Computed values

aqueous cleavage of the Si-O bond of Si(CH3)(OH)2-OSiH3 (a cluster model of a low-k organosilicate) by HF with acetic acid, 3 further explicit waters, etchant at 1 mol/L, its parts already together, an alternative to the lowest path found, associative path by ωB97M-V/C-PCM//B3LYP-D4 (remark: this method missed its lab check) -> activation free energy at 25 °C (largest rise from the reactants or any earlier minimum) 67.1 kJ mol⁻¹
aqueous cleavage of the Si-O bond of Si(OH)2-O in the ring Si(OH)2O(Si(OH)2O)3 (a cluster model of SiO2) by F⁻, 3 further explicit waters, etchant at 1 mol/L, associative path by ωB97M-V/SMD//B3LYP-D4 (remark: this method missed its lab check) -> activation free energy at 25 °C (largest rise from the reactants or any earlier minimum) 47.9 kJ mol⁻¹, base-10 logarithm of the per-bond Eyring rate in s⁻¹ at 25 °C and an etchant concentration of 1 mol L⁻¹ 4.4, log k2 (Eyring, per bond, k2 in M⁻¹ s⁻¹, 25 °C, infinite dilution) 7.1